Computed values

With DFT-PBE, we obtain for Ge at the Sn position (Ge$_{\mathrm{Sn}}$) (site 1 of 4) in Ag$_{11}$CuSn$_4$ (space group Pmm2, orthorhombic) (doped with 12.5% germanium) a density of states within about 0.4 eV of the Fermi level of 0.294 states/eV per atom.
Calculations on the (110) surface of BeNi (space group Pm-3m) (5.5 Å film) with WC (remark: doubtful: it includes the strain energy of another functional's geometry) yield a surface energy of 2.56 J/m².
Calculations on a sheet of GaInSe$_2$ (space group R3m, rhombohedral) (number of layers: 1) with PBEsol+D3(BJ) (remark: doubtful) yield an ionization energy of 6.07 eV.
With Stillinger-Weber (force field), we obtain for Cd2ZnSeTe2 (space group Imm2) a volume of 29.9 Å³ per atom.